Computed values

## Ba$_2$Pd$_5$Sn$_4$ (space group Fmmm)
DFT (r2SCAN) results
density of electronic states at ε$_F$: 0.59 per eV per atom

## AgAlSe2 (space group R-3m)
r2SCAN + spin-orbit coupling results
spin splitting of the valence band: 0.00 meV
coefficient α of the SOC-induced valence-band spin splitting: 0.00 eV Å
conduction band spin-splitting energy: 0.00 meV
spin-splitting strength α in the conduction band: 0.00 eV Å